First-principles data

[CCSD(T)//ωB97X-D3(BJ)] gas-phase dissociative electron attachment e⁻ + SiH(NMe2)3 → Si(NMe2)3⁻ + H (remark: not checked against measurements): minimum energy thermochemically required for the reaction at 0 K = 2.94 eV
[r2SCAN] amorphous oxide of In and Ga in the atomic ratio 1:1, Ga atom (bonded to 4 O; 3.73 Å from the defect) at an O vacancy (charge +2; the missing O was bonded to 1 In and 2 Ga; nearest metals In at 2.4 Å, Ga at 2.9 Å, In at 3.3 Å, Ga at 3.4 Å and Ga at 3.5 Å) (remark: not checked against measurements; a learned potential made the glass; includes a lasting rearrangement of the glass; without the cell's charged background, about 0.2 eV higher per unit of positive charge; with the core hole its sign may differ): initial-state Ga 1s core-level shift (CLS) from the mean Ga binding energy in the defect-free film = -0.21 eV, ΔEB(Ga 1s, initial state) with respect to the same site in the defect-free cell = -0.10 eV
[HSE06 (partly with r2SCAN force constants) + T-matrix and Boltzmann transport] wurtzite ZnO (P63mc), Rh on Zn's site, neutral, 3 unpaired electrons, 1e20 defects/cm³ (remark: the same calculation in r2SCAN missed its lab check; leaves out scattering by the defect's spin or reorientation): κ_lat perpendicular to c at 300 K = 36.2 W/m-K, κL ∥ c at 300 K = 37.7 W/m-K
[HSE06 on r2SCAN geometries] amorphous In-Ga-Zn oxide (In:Ga:Zn = 1:1:2), O atom (bonded to 2 In and 2 Zn; 3.26 Å from the defect) at interstitial H (charge +1; as a hydroxyl; nearest metals Zn at 2.5 Å, Zn at 2.5 Å, In at 2.7 Å, In at 2.7 Å and In at 2.7 Å) (remark: such values missed their lab check; a learned potential made the glass; includes a lasting rearrangement of the glass): ¹⁷O quadrupole coupling C_Q (eQV_zz/h) = -2.82 MHz
[RPBE//r2SCAN+rVV10] fivefold site of GaF3(01-12), ligand transfer F* + SiCl4 → Cl* + SiFCl3, which hands Cl to a top Ga atom (originally bonded to 5 F; already with 2 Cl in place of as many F), 2.01 nm² cell (remark: not checked against measurements; other bonds change too): ΔE_rxn (separated reactants → adsorbed products, before desorption) = 0.21 eV
[harmonic transition-state theory on RPBE//rev-vdW-DF2] dissociation of adsorbed HCHO into adsorbed HCO and H on CH2CHCHCH2-precovered Ru(0001) (2.0 CH2CHCHCH2 per nm²), 1.02 nm² cell (remark: any barrier to entering the layer is left out): log10 of the reactive sticking coefficient at 300 °C, neglecting site blocking by the layer = -0.5
[HISS] O vacancy near the a-HfO2/monolayer-WSe2 interface, 3.2 Å into the amorphous HfO2 from interface 1, at a site bonded to 3 Hf, Fermi level at the VBM of monolayer WSe2, against O2 molecules (remark: one site in one model; a nearby site is lower; a lower state of another sort isn't counted; the defect moves or rebonds away from this site; a lower structure may be missing; not checked against measurements): defect formation energy in charge state +2 = 2.88 eV
[G0W0@ωB97X-D3(BJ)//ωB97X-D3(BJ)] gaseous SiH3(NMe2), name: (dimethylamino)silane (remark: not checked against measurements): vertical ionization energy from occupied level 10 (counted from the HOMO, degenerate levels as one) = 20.9 eV, vertical ionization energy from occupied level 11 (counted from the HOMO, degenerate levels as one) = 23.2 eV, vertical ionization energy from occupied level 12 (counted from the HOMO, degenerate levels as one) = 27.9 eV
[DD-PBE0 on HSE06 geometries] β-silicon nitride, interstitial Rh (Rh_{i}), charge +2, spin 1/2, about Ci symmetry: total spin-up minus spin-down population of the N atoms = 0.21 electrons, total spin-up minus spin-down population of the Rh atoms = 0.78 electrons, total spin-up minus spin-down population of the Si atoms = 0.00 electrons
[LAK on r2SCAN geometries] amorphous InGaZnO_x (In/Ga/Zn molar ratio 2/1/3), Zn atom (bonded to 4 O at 1.91 to 2.16 Å), defect-free, quenched sample 7 (remark: such values missed their lab check; a learned potential made the glass; the sign means little, as η is near 1): ⁶⁷Zn NMR quadrupolar coupling parameter C_Q = -13.7 MHz
[PBEsol ΔSCF on HSE06 geometries] monoclinic HfO2(001) on amorphous SiO2, O atom (bonded to 1 Si at 1.61 Å and 2 Hf at 2.20 to 2.21 Å; 2.4 Å from the defect's centre; 0.1 Å into the amorphous SiO2 from the interface) at an O vacancy (charge 0; 0.7 Å into the monoclinic HfO2 from the interface) in a stack (remark: atoms' shifts narrowly missed their lab check; one small model of the interface): O 1s binding energy shift with respect to the same atom without the defect = 0.29 eV, O 1s chemical shift due to initial-state effects, relative to the same atom in the defect-free system = 0.41 eV, contribution of final-state screening to the oxygen 1s XPS shift compared with the same atom without the defect = -0.12 eV
[r2SCAN+rVV10] initially bare rutile TiO2(110), after adsorbing 5.2 HBr per nm², 1.15 nm² cell (remark: a rebuilt layer, which a real surface needn't reach; sensitive to the slab's thickness): valence band maximum of the slab's upper half relative to vacuum = -6.92 eV, vacuum-referenced CBM projected on the upper half of the slab = -5.63 eV
[r2SCAN+rVV10] a shorted capacitor of wurtzite Al0.67Sc0.33N (0001) between Ru(0001) electrodes, 8 cation planes thick, ordered alloy with zigzag chains of the rarer cation, hcp Ru strained to fit the film, abrupt single-domain model, polarized from bottom to top, with one N moved from the film's outermost layer into the electrode at the top interface, one per 83 Å², neutral cell, planes counted from the interface that the polarization points away from (remark: not checked against measurements): polar cation–anion offset (out of plane, cation plane no. 7) = 0.49 Å, polar cation–anion offset (out of plane, cation plane no. 8) = 0.67 Å
[LAK on r2SCAN geometries] amorphous In-Ga-Zn oxide (In:Ga:Zn = 1:2:1), O atom (bonded to 1 In, 1 Ga and 3 Zn; 2.93 Å from the defect) at interstitial H (charge -1; as H on metal; nearest metals Zn at 1.6 Å, Zn at 1.8 Å, Zn at 2.9 Å, In at 3.3 Å and Ga at 3.5 Å) (remark: such values missed their lab check; a learned potential made the glass; usually not the lowest form at this charge; includes a lasting rearrangement of the glass): ¹⁷O quadrupole coupling C_Q (eQV_zz/h) = 1.20 MHz
[DD-PBE0 on HSE06 geometries] baddeleyite-type hafnium oxide, In–Ti complex (In_{Hf}–Ti_{Hf}), charge 0, spin 1/2, about C1 symmetry, nucleus: O with 3 Hf at 2.14 to 2.22 Å and 1 Ti at 2.27 Å, 2.85 Å from the atom with the most spin (remark: a lower, rearranged state exists): isotropic part of the ¹⁷O hyperfine tensor = -3.87 MHz, uniaxial hyperfine constant b of the oxygen-17 nucleus (A∥ = a + 2b) = -3.31 MHz, ¹⁷O nuclear quadrupole coupling e²Qq/h = -1.54 MHz, atomic spin population (Voronoi partitioning) = 0.017 electrons
[B3LYP-D4/C-PCM with no outer waters] aqueous [Hf(C2O4)2(OH)2(H2O)]²⁻, pentagonal bipyramidal, singlet, ligand bound by 4 carboxyl O; ligand, in any protonation state: oxalate: min. Hf–O bond length (ligand carboxyl O) = 2.181 Å, length of the longest hafnium–carboxyl oxygen bond = 2.231 Å, hafnium–hydroxide bond length = 2.033 Å, Hf–OH2 bond length = 2.318 Å
[TASK] a Ga vacancy near the interface of SiO2 on GaN(1-100), 1.5 Å into the GaN from interface 2, at a site bonded to 4 N (remark: one site in one model; one charge is only metastable; the defect moves or rebonds away from this site; the same calculation in HSE06 missed its lab check): energy of the +4/+3 transition level relative to the valence-band edge of GaN = -0.91 eV
[r2SCAN] silicon substituted for carbon near the interface of SiO2 with the (1-100) face of 4H-SiC, 1.0 Å into the 4H-SiC from interface 2, at a site bonded to 4 Si (remark: one site in one model; the same calculation in HSE06 missed its lab check): trap energy ET − EV for the +1/0 transition, with EV of 4H-SiC = 0.19 eV
[HSE06] diamond (carbon), substitutional Au (Au_{C}), net spin 1 μB at charge +2 and 2 μB at charge +1 (remark: the spin is unsure): total mass-weighted distortion ΔQ (+2/+1) = 1.41 amu^½ Å, largest atomic displacement between the +2 and +1 charge states = 0.09 Å
[HSE06] corundum (alumina), Ge–Si complex (Ge_{Al}–Si_{Al}), charge -1, spin 1/2, about C3 symmetry, nucleus: O with 1 Si at 1.77 Å and 2 Al at 1.81 to 1.84 Å, 2.77 Å from the atom with the most spin, mean of 3 alike (remark: this charge is never the stable one): isotropic part of the ¹⁷O hyperfine tensor = -27.9 MHz, uniaxial hyperfine constant b of the oxygen-17 nucleus (A∥ = a + 2b) = -4.04 MHz, ¹⁷O nuclear quadrupole coupling e²Qq/h = 4.77 MHz, nuclear quadrupole coupling asymmetry η = 0.68, atomic spin population (Voronoi partitioning) = 0.040 electrons, s-orbital spin population in the atom's PAW sphere = 0.003 electrons
[PBE0-D3(BJ)/SMD//B3LYP-D4 with 12 explicit outer waters] reaction [Ag(C3H4N2)(OH)] + C3H3N2⁻ ⇌ [Ag(C3H3N2)2]⁻ + H2O in aqueous solution, ligand, in any protonation state: imidazole (remark: the same calculation in ωB97M-V/SMD missed its lab check; the method's mean absolute error on like measurements is 3.3 log units): log stability constant (log₁₀ K) at 25 °C = 5.2
[LAK with a full core hole on r2SCAN geometries] amorphous oxide of Ga and Zn in the atomic ratio 1:1, O atom (of a hydroxyl; neighbours Ga at 1.85 Å (which has 4 O), Zn at 1.97 Å (4 O); H at 0.971 Å; 0.97 Å from the defect) at interstitial H (charge +1; as a hydroxyl; nearest metals Ga at 2.4 Å, Zn at 2.6 Å, Ga at 2.7 Å, Zn at 2.9 Å and Ga at 3.1 Å), 1 eV broadening, energy scale calibrated to ZnO's measured peak (remark: such values missed their lab check; a learned potential made the glass): O K-edge absorption onset at a cross section of 0.25 Mb = 534.11 eV, spectral centroid Ec of the oxygen K-edge absorption in the range 528 to 548 eV = 539.38 eV, energy of the absorption maximum in the single-peaked O K-edge spectrum = 537.0 eV
[r2SCAN on HSE06 geometries] sinoite (disilicon dinitride oxide), F–O complex (F_{O}–O_{N}), charge +1, spin 1/2, about C1 symmetry (remark: this charge is never the stable one): total spin-up minus spin-down population of the F atoms = 0.12 electrons, total spin-up minus spin-down population of the N atoms = 0.13 electrons, total spin-up minus spin-down population of the O atoms = 0.15 electrons, total spin-up minus spin-down population of the Si atoms = 0.59 electrons
[r2SCAN with semicore states] amorphous oxide of Ga and Zn in the atomic ratio 1:5, O atom (bonded to 4 Zn at 1.96 to 2.05 Å) (the lower in coupling of 2 such), defect-free, quenched sample 6 (remark: such values missed their lab check; a learned potential made the glass; the sign means little, as η is near 1): ¹⁷O quadrupole coupling C_Q (eQV_zz/h) = -2.07 MHz
[r2SCAN+rVV10] dimethylamine adsorbed on clean RuO2(110), coverage 0.85 per nm², intact (remark: the slab's magnetism is unchecked; the slab's magnetism is probably much exaggerated): adsorbate charge state from Bader charge analysis (net charge, electron gain negative) = 0.23 e, adsorbate-induced work function change = -0.84 eV, adsorbate spin magnetic moment from Hirshfeld partitioning (absolute value) = 0.00 Bohr magnetons
[HSE06] (V_O + 2H) defect near the interface of HfO2 with the Si(001) substrate, 2.7 Å into the amorphous HfO2 from interface 1, the upper (001) face of Si against HfO2 (remark: one site in one model; a nearby site is lower; a lower state of another sort isn't counted; a lower structure may be missing; not checked against measurements): EB (positive = exothermic binding) from 2 atomic H, same charge +2 on both sides of the reaction = 4.93 eV, Eb relative to 2 isolated H atoms (Eb > 0 if bound), EF at midgap of Si = 4.93 eV, dissociation energy into 2 free H atoms, Fermi level at the CBM of Si = 5.28 eV
[ωB97M-V/SMD//B3LYP-D4] the aqueous cleavage of the Si-O bond of Si(C2H5)(CH3)2-OSiH3 (a cluster model of a silylated oxide or low-k film) by HF2⁻, 3 further explicit waters, etchant at 1 mol/L, associative path (remark: this method missed its lab check; the change with temperature is unreliable): Gibbs free energy barrier at 80 °C (largest rise from the reactants or any preceding minimum) = 96.2 kJ mol⁻¹, lg(k/s⁻¹) per bond from Eyring theory at 80 °C and c(etchant) = 1 mol/L = -1.4
[HSE06 on r2SCAN geometries] amorphous In-Ga-Zn oxide (In:Ga:Zn = 3:2:1), O atom (bonded to 1 In, 1 Ga and 1 Zn; 2.86 Å from the defect) at an O vacancy (charge +2; the missing O was bonded to 2 In, 1 Ga and 1 Zn; nearest metals In at 2.4 Å, In at 2.5 Å, Ga at 2.6 Å, Zn at 2.9 Å and Zn at 3.0 Å) (remark: such values missed their lab check; a learned potential made the glass): ¹⁷O quadrupole coupling C_Q (eQV_zz/h) = 5.29 MHz
[PBEsol on HSE06 geometries] baddeleyite (zirconia), Mg–H complex (Mg_{Zr}–H_{i}), charge 0, spin 1/2, about C1 symmetry, nucleus: O with 1 H at 1.74 Å, 2 Zr at 2.07 to 2.12 Å and 1 Mg at 2.11 Å, 2.7 Å from the atom with the most spin (remark: this charge is never the stable one): isotropic part of the ¹⁷O hyperfine tensor = -5.80 MHz, uniaxial hyperfine constant b of the oxygen-17 nucleus (A∥ = a + 2b) = -7.55 MHz, ¹⁷O nuclear quadrupole coupling e²Qq/h = 0.99 MHz, atomic spin population (Voronoi partitioning) = 0.047 electrons
[rev-vdW-DF2] the reaction Rh(EtCp)(chd)* → Rh(cyclo[C(CHCH3)CHCHCHCH])(chd)* + H* on Rh(111) precovered with 7.6 O per nm², 1.57 nm² cell, chd: 1,3-cyclohexadiene (remark: this method missed its lab check on clean surfaces' barriers; the layer rearranges into a lower form than its reference; includes a transfer of charge that depends on the cell, and is probably overstated; the layer has a lower arrangement that the search missed; the barrier may be too high, as the path starts above the reactants' lowest state; counts from the reactant's rearranged layer; the top may be too high, as its layer is in a higher form than the reactant's; the search may have missed a lower arrangement of the layer): energy barrier for the surface reaction from the adsorbed initial state = 0.70 eV
[r2SCAN+rVV10] Pt monomer on Ta(100) (remark: this method missed its lab check on metal adatoms): adsorption energy referenced to the isolated gas-phase atom (negative if bound) = -7.949 eV
[PBEsol on HSE06 geometries] zinc-blende gallium arsenide, Mn at the Ga position (Mn_{Ga}), charge 0, spin 2, about C3v symmetry, nucleus: As with 3 Ga at 2.43 to 2.44 Å and 1 Mn at 2.50 Å, 2.5 Å from the atom with the most spin, mean of 3 alike: CQ(⁷⁵As) = -73.4 MHz, atomic spin population (Voronoi partitioning) = 0.012 electrons